DFT results

Compound; Symmetry; Case; Method; Remark; Result
V2Al5Fe; P-4m2; -; MACE-MPA-0 (machine-learned potential); not the ground state; minimum optical phonon frequency ω_min at the Γ point (imaginary modes negative) 80.50 cm-1
PtZn₂Ge (platinum zinc germanide); P6₃/mmc; ε_biax = -1.5% in the (0001) plane; MGGAC; -; DOS near EF (about ±0.2 eV) 0.198 states/eV per atom
CoTiO₃ (cobalt(II) titanate); Pnma; -; r2SCAN meta-GGA; -; total magnetic moment per atom 0.60 μ_B/atom
Ga₂AlNSb₂; P3m1; -; r2SCAN meta-GGA; -; mean atomic volume 22.9 A^3/atom
CaAuGa6; P4/mmm; +3% biaxial strain in the (001) plane; r2SCAN meta-GGA; -; mean atomic volume 20.0 A^3/atom
SrPbMo₂O₈ (strontium lead molybdenum oxide); I-4; uniaxial [001] strain of -1.6%; DFT (PBEsol); -; mean atomic volume 14.5 A^3/atom
TiNbC (titanium niobium carbide); P3m1; P3m1-type order, 50% pairs of dissimilar atoms; vdW-DF-cx; -; DOS near EF (about ±0.4 eV) 0.805 states/eV per atom
NiGeO2; P1; -; AM05; -; computed band gap 0.00 eV
Sr₂LiPd₄Sb₃ (strontium lithium palladium antimonide); P-4m2; -; PET-OMat-S (machine-learned potential); -; minimum optical phonon frequency ω_min at the Γ point (imaginary modes negative) 13.01 cm-1
Zr₆MnSn₂ intermetallic; P-62m; -; DFT (PBEsol); -; B0 115 GPa
LaNbP₂ (lanthanum niobium phosphide); R-3m; -; PET-MAD-S 1.6 (machine-learned potential); -; minimum optical phonon frequency ω_min at the Γ point (imaginary modes negative) 105.6 cm-1
Hf₂VGe₂ (hafnium vanadium germanide); P4/mbm; -; r2SCAN meta-GGA; -; mean atomic volume 17.2 A^3/atom